We ran PBEsol ΔSCF on r2SCAN+rVV10 geometries on a surface Hf atom (bonded to 6 O, and to Cl of the adsorbate; 1.2 Å below the adsorbate-free surface's top heavy atom) beside the adsorbed product of the step O-H* + Si2Cl6 → O-Si(SiCl3)Cl2* + HCl (SiCl3 = trichlorosilyl) on hydroxylated (001) face of monoclinic-phase HfO2 bearing 7.6 bridging OH groups per square nanometer (adsorption density 0.95 nm⁻²) (remark: its lab check passed, but had no case like this; the product may have lower forms; less sure for a transition metal in a compound) and found that its ΔEB(Hf 4f7/2) relative to the substrate line is 0.35 eV.